r²SCAN run on Sc5NiSn3 [P63/mcm] finished: formation energy = -0.69 eV per atom
r²SCAN run on Li₃Rh [Fm3̄m] finished: volume = 13.3 Å³ per atom
HSE06+D3 run on Th2CTe2 [R-3m] finished: density = 9.08 g/cm³
r²SCAN+rVV10 run on BiHg3I3 [R3m] finished: volume = 38.6 Å³ per atom
HSE06 run on Cs₂PdS₂ [Immm] finished: theoretical least direct gap = 2.66 eV
HSE06 run on orpiment (arsenic trisulfide) [P2₁/c] finished: theoretical band gap = 2.78 eV; vs experiment: band gap 2.6 eV (orpiment, approximate)
an optimally tuned hybrid run on Na4Al3Ti3O12Cl [P-43n] finished: theoretical band gap = 8.04 eV
r²SCAN run on Mn₂Ru [Pnma] finished: largest atomic moment = 3.65 μB, magnetisation = 0.00 T, size of the spin polarisation at Fermi level = 0.0 %, lead of parallel spins over the best other order = -323 meV per magnetic atom
r²SCAN+rVV10 run on KCu₂O₄ [C2/m] finished: density = 3.74 g/cm³, energy above competing phases = 131 meV/atom, cohesive energy = 3.70 eV/atom, states at Fermi level = 0.38 per eV per atom
r²SCAN run on ScNiSi [P6₃mc] finished: density = 4.89 g/cm³, energy above competing phases = 81 meV/atom, cohesive energy = 5.28 eV/atom, states at Fermi level = 0.69 per eV per atom
r²SCAN+U+rVV10 run on Mn₂VCl₆ [P3̄1m] finished: theoretical least direct gap = 2.86 eV
r²SCAN run on GdLuSc₂Al₄ [P4/mmm] finished: shear modulus = 41 GPa, Young's modulus = 105 GPa
derived from G₀W₀@HSE06 run on K₂Na₂TeO₅ [C2], start: HSE06 finished: widening of HSE06's gap by G0W0 = 1.68 eV
r²SCAN run on FeCo₂NiB₄ [Pmm2] finished: density = 7.38 g/cm³, energy above competing phases = 17 meV/atom, cohesive energy = 5.70 eV/atom, states at Fermi level = 0.32 per eV per atom
r²SCAN+rVV10 run on Tl₃NbS₄ [I4̄3m] finished: volume = 27.8 Å³ per atom
r²SCAN run on SrNiSi [P213] finished: magnetic moment = 0.00 μB per atom
r²SCAN+rVV10 run on CsFeCrTe₃ [Cmcm] (remark: the magnetic order is undecided) finished: largest atomic moment = 3.39 μB, magnetisation = 0.00 T, size of the spin polarisation at Fermi level = 0.0 %
GGA-PBE run on SmZn₅ [P6/mmm] finished: density = 7.54 g/cm³, energy above competing phases = 2 meV/atom, states at Fermi level = 0.36 per eV per atom
HSE06 run on Li₂ZnSiS₄ [I4̄] finished: volume = 19.5 Å³ per atom
r²SCAN+rVV10 run on Cs2BaCdSb2 [Pmc21] finished: volume = 39.0 Å³ per atom
HSE06 run on BaLu₂PdO₅ [P4/mbm] finished: theoretical least direct gap = 3.89 eV
r²SCAN run on InPaO₄ [I4₁/a] finished: formation energy = -3.00 eV per atom
r²SCAN run on RbLiBe₂As₂ [P3̄m1] finished: density = 3.66 g/cm³, energy above competing phases = 50 meV/atom, cohesive energy = 3.13 eV/atom
r²SCAN run on Na₃BiCdO₅ [P1̄] finished: volume = 12.9 Å³ per atom
HSE06 run on Be₂PN₃ [Cmc2₁] finished: volume = 7.7 Å³ per atom
r²SCAN run on U₄CN₃ [Pm3̄m] finished: theoretical band gap = 0.00 eV
r²SCAN+rVV10 run on Tl₂Pb₂Si₂O₇ [P3̄m1] finished: shear modulus = 24 GPa, Young's modulus = 62 GPa
r²SCAN+rVV10 run on BaTh₂TeSe₄ [Pmc2₁] finished: density = 7.15 g/cm³, energy above competing phases = 71 meV/atom, cohesive energy = 5.55 eV/atom
r²SCAN+U+rVV10 run on CsVMoCl₆ [P3m1] finished: magnetic moment = 0.67 μB per atom
r²SCAN run on Li₂CuO₂ (lithium cuprate) [C2/c] finished: largest altermagnetic splitting = 0.38 eV, mean altermagnetic splitting = 0.086 eV, lead of the best altermagnetic order over the best other = 0.9 meV per magnetic atom
r²SCAN run on CsAg₂AuTe₂ [C2/c] finished: formation energy = -0.46 eV per atom
r²SCAN run on ThRuIrAs₂ [P4/nmm] finished: magnetic moment = 0.00 μB per atom